Calculated properties

compound & symmetry & case & functional & remark & E$_{ads}$ per Cl atom (vs. ½ Cl$_2$, negative = exothermic, ZPE excluded) [eV] \\
\hline
Co & P6$_3$/mmc & self-supporting film (orientation (0001), thickness 0.79 nm), slab of 4 atomic layers, ordered Cl adlayer (9.6 atoms/nm²) on the top surface & r2SCAN on rescaled PBEsol geometries & not checked against measurements; the adsorbed atoms are so close that they probably repel and overlap & -1.10 \\